| formula | symmetry | functional | phonon cutoff energy [meV] |
|---|---|---|---|
| intermetallic Zr8RhPd3 | P4/mmm | DFT (r2SCAN) | 29 |
| intermetallic Y3Pd5 | Cmcm | DFT (r2SCAN) | 23 |